{"formula": "Mn diffusion along the Σ9 (111)/(-1-15)[1-10] asymmetric tilt grain boundary in fcc Cu", "xc": "r²SCAN", "remark": "this method missed its lab check; metastable, as the host can rebuild around the defect", "activation energy for migration of the Mn–vacancy pair on Cu sites along [1-10] [eV]": 0.63}